{"formula": "zinc-blende SiGe", "xc": "PET-OMAD-S (machine-learned potential)", "incompressibility [GPa]": 77}
{"formula": "orthorhombic LiB2C4", "sg": "No. 38", "case": "(010) face, film thickness 7.9 Å", "xc": "RPBE", "DOS within ~0.2 eV of EF [states/eV per atom]": 0.450}
{"formula": "monoclinic NiPdSi2", "sg": "No. 11", "case": "neutral antisite Ni on the Si sublattice (Ni_Si) (6-fold site), supercell of 32 atoms", "xc": "PBE", "average outward breathing displacement of the defect's nearest neighbours [Å]": 0.125, "maximum atomic displacement in the host lattice [Å]": 0.236}
{"formula": "trigonal AlBN2", "sg": "No. 156", "case": "(11-20) face, film thickness 7.1 Å", "xc": "r²SCAN+rVV10", "remark": "doubtful: it includes the strain energy of another functional's geometry", "surface energy γ [J m⁻²]": 1.44}
{"formula": "TlSe-type InTlS2", "case": "(100) face, film thickness 11.6 Å", "xc": "HSE06@PBE", "EA [eV]": 4.72}
{"formula": "InGaS2", "sg": "Pmn21", "xc": "r2SCAN", "remark": "doubtful: it relaxed to a cell whose proportions differ from the given one's by over 8%", "mh* (harmonic average over directions) [m0]": 0.749}
{"formula": "hexagonal GeO2", "case": "(0001) face, film thickness 9.4 Å", "xc": "HSE06@PBE", "VBM depth below vacuum [eV]": 9.48}
{"formula": "tetragonal ZnMgCl4", "sg": "No. 115", "case": "Au on the Mg site (Au_Mg), site fraction 1/4", "xc": "r²SCAN+D3(BJ)", "total magnetization of the cell [μB]": 0.999, "maximum atom-resolved spin moment [μB]": 0.450}